P_Sc substitution at the CSL Σ3 (112)[1-10] symmetric tilt boundary in Al3Sc with the L1_2 structure, substitutional at a Sc site 2.0 Å from the GB plane, one solute per 1.64 nm²; r²SCAN (remark: not checked against measurements; the solute relaxes over 1 Å off that site); segregation energy from a substitutional site in bulk Al3Sc (negative if bound): -0.68 eV